First-principles data

Q: What does r²SCAN give for recoil-free γ-ray resonance absorption by iridium-193 in Ir₃CeB₂ (#191)?
A: The QS(Ir) is 1.24 mm/s, the Ir-site Vzz is 7.22 ×10²¹ V/m² and the iridium electric field gradient (EFG) asymmetry parameter is 0.85.